DFT results

Formula; Symmetry; System; Method; Remark; A(⁹¹Zr) principal value (smallest in magnitude) [MHz]; A(⁹¹Zr) principal value (middle in magnitude) [MHz]; A(⁹¹Zr) principal value (largest in magnitude) [MHz]
monoclinic ZrO2; P2_1/c, No. 14; Nb–Mg complex (NbZr–MgZr), charge -2, spin 1/2, about C1 symmetry, nucleus: Zr with 7 O at 2.06 to 2.28 Å, 3.44 Å from the atom with the most spin; HSE06 hybrid DFT; "hardly checked against measurements for such a metal; the isotropic part is numerically unsure by about 3 MHz; the isotropic part lacks core polarization"; -10.0; -11.0; -12.0
zircon (ZrSiO4); -; Y–N complex (YZr–NO), charge 0, spin 1, about Cs symmetry, nucleus: Zr with 7 O at 2.06 to 2.30 Å and 1 N at 2.26 Å, 2.26 Å from the atom with the most spin; HSE06 hybrid DFT; "the isotropic part is numerically unsure by about 3 MHz; the isotropic part lacks core polarization"; 9.12; 9.84; 11.0
m-HfO2; -; Zr–Nb complex (ZrHf–NbHf), charge -1, spin 1, about C1 symmetry, nucleus: Zr with 7 O at 1.99 to 2.28 Å, part of the defect, 3.92 Å from the atom with the most spin; HSE06 hybrid DFT; "hardly checked against measurements for such a metal; the isotropic part is numerically unsure by about 3 MHz; the isotropic part lacks core polarization"; 0.96; 1.18; 2.25